According to DFT-PBEsol, trigonal Mg6STe5 (P3m1) has a calculated minimum direct band gap of 1.879 eV.
According to DFT-PBEsol, monoclinic SnCdCu4S6 (P2/m) has a formation energy from the elements of -0.25 eV atom⁻¹.
According to DFT (r2SCAN), tetragonal K2SF2Cl4 (I4/mmm) has a formation energy from the elements of -1.50 eV atom⁻¹.
According to PBEsol+DMFT, rhombohedral ordered Mo1.5W1.5Si (R32) has a largest long-lived d-shell local moment in the paramagnetic state of 0.097 μ_B, a max. instantaneous d moment of 1.719 μ_B and a mass enhancement factor of 1.045.
At the DFT-PBEsol level, tetragonal Sn2ZrBa3O9 (P4/mmm) (external pressure of 3 GPa) shows a conduction-band effective mass of 0.27 m₀.
At the BEEF-vdW level, CoCuIn (I4mm) (at 12 GPa) shows a density of electronic states g(E) within roughly 0.2 eV on either side of the Fermi level of 0.606 states/eV per atom and an average Fermi velocity of 3.270 10⁵ m/s.
At the rev-vdW-DF2 level, triclinic ordered SrPb2O2Br0.5Cl1.5 (P1) shows an atomic volume of 24.7 Å³ per atom.
According to DFT-PBEsol, trigonal PdCs2TeO6 (P-3m1) has a formation energy from the elements of -1.23 eV atom⁻¹.
At the HSE06+D3 level, C6H2Ga2Cl2O4 (P-1) (-0.8% uniaxial strain along [100]) shows a calculated Eg of 2.57 eV.
At the BLYP+D3(BJ) level, monoclinic Ga3Al3S6TeSe2 (Cm) (+3% (001) biaxial strain, out-of-plane dimension fixed) shows a reciprocal of the direction-averaged inverse hole effective mass of 0.892 m₀.
According to SevenNet-0+D3(BJ) (machine-learned potential), rhombohedral cadmium metastannate (CdSnO3) (R-3c) (-2% isotropic strain within the (0001) plane) has a strain energy of 10.64 meV atom⁻¹ and a mean biaxial stress (tension positive) of -6.812 GPa.
At the CHGNet 0.3.0+D3(BJ) (machine-learned potential) level, monoclinic ordered In0.75Al0.25P0.75As0.25 (Cm) (+2.4% isotropic strain within the (010) plane) shows a strain energy of 3.273 meV atom⁻¹ and a mean biaxial stress (tension positive) of 0.985 GPa.
At the WC level, cubic potassium hexafluoroantimonate (KSbF6) (Fm-3m) shows a calculated minimum direct band gap of 5.482 eV.
At the SevenNet-l3i5 (machine-learned potential) level, hexagonal GaNaSbH (P63mc) shows a formation energy from the elements of -0.23 eV atom⁻¹.
According to DD-r2SCANH, monoclinic benzene (C6H6) (external pressure of 0.5 GPa) has a calculated Eg of 6.91 eV.
At the DFT-PBEsol level, hexagonal In3Pd2Y3 (P-62m) shows a calculated Eg of 0.00 eV.